When tetragonal TlInSe2 (I4/mcm) is calculated with r2SCAN+rVV10, the vibrational free energy at 50 K is 17 meV per atom, the vibrational free energy at 100 K is 8 meV per atom, the vibrational free energy at 200 K is -26 meV per atom, the vibrational free energy at 298 K is -70 meV per atom, the vibrational free energy at 600 K is -252 meV per atom and the vibrational free energy at 1000 K is -552 meV per atom. When ε-iron monosilicide is calculated with DFT-r2SCAN, the vibrational free energy at 50 K is 53 meV per atom, the vibrational free energy at 100 K is 52 meV per atom, the vibrational free energy at 200 K is 44 meV per atom, the vibrational free energy at 298 K is 27 meV per atom, the vibrational free energy at 600 K is -64 meV per atom and the vibrational free energy at 1000 K is -243 meV per atom. When potassium metatitanate (Cmcm) is calculated with DFT-r2SCAN, the vibrational free energy at 50 K is 55 meV per atom, the vibrational free energy at 100 K is 53 meV per atom, the vibrational free energy at 200 K is 39 meV per atom, the vibrational free energy at 298 K is 17 meV per atom, the vibrational free energy at 600 K is -88 meV per atom and the vibrational free energy at 1000 K is -283 meV per atom. We ran DFT-r2SCAN on GaAl3N4 (P-43m) and found that its vibrational free energy at 50 K is 94 meV per atom, its vibrational free energy at 100 K is 93 meV per atom, its vibrational free energy at 200 K is 89 meV per atom, its vibrational free energy at 298 K is 81 meV per atom, its vibrational free energy at 600 K is 23 meV per atom and its vibrational free energy at 1000 K is -105 meV per atom.